Simulation summary

Formula; Symmetry; Case; Functional; Result
BiLi2Mg4SbTe2; Cm; light: sun, lifetime: 1, gap: HSE06, bands: semilocal; HSE06, with r2SCAN's spin-orbit correction; theoretical band gap in the cell 1.51 eV
Hf3TiC4 (hafnium titanium carbide); Pm-3m; -; r²SCAN; "logarithmic mean energy of the phonons that couple in r2SCAN 35.9 meV; product of λ and the phonons' mean square energy in r2SCAN 491 meV²"